Calculated properties

| Formula | Space group | Case | Theory | Remark | Result |
|---|---|---|---|---|---|
| LaRhSiO | P4/nmm | - | r²SCAN | - | shear modulus G 50 GPa; Young's modulus (Y) 129 GPa |
| Zr2Te | P63/mmc | (10-12)-oriented surface | r²SCAN | - | work function φ 3.77 eV |
| cubic Lu2O3 (100)/SiO2 (001) [P41212] interface | - | - | r2SCAN+rVV10 | - | closest atomic contact across the interface 1.61 Å |
| fcc Pt (111)/cubic Si (111) interface | - | - | r2SCAN+rVV10 | this method failed a lab check: work of separation | work of interfacial separation 3.99 J/m^2 |
| tetragonal TiAl (110)/cubic Li3Sb (100) interface, coincidence cell 2 | - | - | r2SCAN+rVV10 | this method failed a lab check: work of separation | work of interfacial separation 1.28 J/m^2 |
| Cmcm InBr(110) on Cmcm InI(010) | - | - | r2SCAN+rVV10 with HSE06 band edges | - | hole barrier from the film into the substrate -0.000711 eV; electron barrier from the substrate into the film -0.111 eV |
| TiO2 (100) [P42/mnm]/tetragonal NiF2 (100) | - | - | r2SCAN+rVV10 with HSE06 band edges | - | hole barrier from the film into the substrate 0.627 eV; electron barrier from the substrate into the film -1.99 eV |
| cubic KTaO3 (110)/cubic Li2S (110) interface | - | - | r2SCAN+rVV10 | - | work of interfacial separation 1.07 J/m^2; closest atomic contact across the interface 2.02 Å; interface dipole potential step ΔV -1.45 eV |
| P63/mmc V2AlC(0001) on Fm-3m CdF2(111) | - | - | r2SCAN+rVV10 with HSE06 band edges | this method failed a lab check: a barrier's change between two metals on one substrate | barrier height ΦBn 0.223 eV; barrier height ΦBp 5.00 eV |
| bilayer NbS2Br2 | - | - | r2SCAN+rVV10 | - | interlayer separation energy 0.220 J/m^2; shear stiffness Ks 10.4 GPa/nm; van der Waals gap (nucleus to nucleus) 2.48 Å |
| Fe(110) on VN(110) (rock salt structure) | - | - | r2SCAN+rVV10 | - | work of separation (WoS) 4.10 J/m^2; Wad (capped at 2γ_metal) 4.10 J/m^2; wetting angle 63.7 deg; interfacial separation 1.75 Å |
| cubic TaIr3 (111)/rhombohedral LaAlO3 (0001) interface, coincidence cell 3 | - | - | r2SCAN+rVV10 | - | closest atomic contact across the interface 1.97 Å; interface dipole potential step ΔV 2.20 eV |